Computed values

vdW-DF3-opt1 gives a neutral vacancy on the N sublattice (V_N) in Hf2CN (space group R3m) (28-atom cell, from the pure elements) (remark: doubtful: it includes the strain energy of another functional's geometry) a defect formation enthalpy ΔH_f of 4.63 eV.

GAM predicts that Al substituting for Mg in Ca4MgAu (space group F-43m) (1 in 4) (remark: doubtful: it includes the strain energy of another functional's geometry) has a ΔE_sub of 0.88 eV.

DFT (r2SCAN) predicts that a neutral vacancy on the Nb sublattice (V_Nb) (site 4 of 4) in TiNb15 (space group Pm-3m) (32-atom cell, Nb-rich) has a defect formation enthalpy ΔH_f of 2.63 eV.

r2SCAN+SOC predicts that the (11-20) surface of CePdSb (space group P63/mmc) (4.6 Å film) (remark: doubtful: it includes the strain energy of another functional's geometry) has a surface energy of 1.02 J m⁻².

DFT (PBEsol) predicts that Hf2Ti4In2C(101) surface (space group I4/mmm) (19.6 Å film) has an electron work function of 4.34 eV.

hybrid DFT (HSE06) predicts that the (0001) surface of Sr3CoC3N3 (space group P63/m) (10.7 Å film) has an average nearest-neighbor distance of 1.683 Å, a height difference between the highest and lowest nuclei in the film of 8.207 Å and a shortest interatomic contact of 1.229 Å.

DFT (r2SCAN) predicts that a neutral Ti-on-Nb antisite defect (Ti_Nb) in Ti4NbN4 (space group I4/m) (36-atom cell) has an average outward displacement of the defect's nearest neighbors of -0.057 Å and a maximum change in position of a host atom of 0.057 Å.

DFT-LDA predicts that a (110)-oriented film of lithium chloride (LiCl) (about 12 Å thick, with Ag for the outermost Li) has a computed energy band gap of 1.72 eV.

hybrid DFT (HSE06) gives a neutral Zn-on-Cd antisite defect (Zn_Cd) in CdZn3O4 (space group R-3m) (32-atom cell, from the pure elements) (remark: doubtful: it includes the strain energy of another functional's geometry) a defect formation enthalpy ΔH_f of -0.69 eV.

hybrid DFT (HSE06) predicts that a (100)-oriented film of copper(II) niobate (CuNb2O6) (about 11 Å thick (on the ordered crystal's own axes), with S for the outermost O) has a largest local spin magnetic moment μ_spin of 0.766 μ_B.

DFT (r2SCAN) gives a neutral Ga-on-Zr antisite defect (Ga_Zr) in LaZr2Ga2 (space group I4/mmm) (25-atom cell) a DOS within ~0.4 eV of E_F of 0.942 states/eV per atom.

vdW-DF-C09 predicts that a neutral vacancy on the Ag sublattice (V_Ag) in AuAg (space group P-3m1) (36-atom cell) (remark: doubtful) has a DOS within ~0.4 eV of E_F of 0.328 states/eV per atom.

DFT (r2SCAN) predicts that Ti2Rh4NiPd (space group Cmmm) has a calculated density of 10.17 g/cm^3, an average nearest-neighbor distance of 2.624 Å, a mean bond length at the Ni site for 12-fold coordination of 2.662 Å and a mean bond length at the Pd site for 12-fold coordination of 2.715 Å.

HISS gives InVSe2(11-20) surface (space group P-6m2) (4.9 Å film) an E_vac − E_VBM of 5.41 eV.

DFT (PBEsol) gives Sr6NbO8 (space group I4/mmm) a DOS within ~0.4 eV of E_F of 0.387 states/eV per atom.

SOGGA gives a neutral Ge vacancy (6-fold site) in TiNbGe (space group P-62m) (27-atom cell) a DOS within ~0.4 eV of E_F of 0.603 states/eV per atom.

hybrid DFT (HSE06) predicts that Ir3CuAl4 (space group P4/mmm) has a computed energy band gap of 0.00 eV.

OFR2 predicts that an In substitutional on Zr (In_Zr) in zirconium disilicide (ZrSi2) (space group C2/c) (1 in 10) has a DOS within ~0.4 eV of E_F of 0.298 states/eV per atom.

TM predicts that a neutral Co-on-Al antisite defect (Co_Al) (11-fold site) in NbCoAl5 (space group P4/mmm) (28-atom cell) has a DOS within ~0.4 eV of E_F of 0.442 states/eV per atom.

hybrid DFT (HSE06) gives the (11-20) surface of Sr2P (space group R-3m) (8.9 Å film) (remark: doubtful: the gap is so narrow that the bands may be crossed or inverted) a computed energy band gap of 0.10 eV.

PBEsol0 predicts that a P substitutional on As (P_As) (site 5 of 6) in Ga2AlB3As6 (space group P1) (1 in 24) has a computed widest gap in the density of states around E_F of 1.831 eV and a computed energy of the lowest unoccupied state relative to the highest occupied state of 1.831 eV.

DFT (PBEsol) predicts that Cs2AgBiI2Br4 (space group I4/mmm) has an electron effective mass of 0.25 m0.

DFT (r2SCAN) gives the (100) surface of FeCoPt (space group I4mm) (4.0 Å film) a DOS within ~0.2 eV of E_F of 0.630 states/eV per atom, a spin polarization around the Fermi energy of -56.15 % and a largest local spin magnetic moment μ_spin of 3.129 μ_B.

DFT (r2SCAN) predicts that a Fe substitutional on Ni (Fe_Ni) in δ-Al3Ni2 (1 in 18) has a ΔE_sub of 1.67 eV.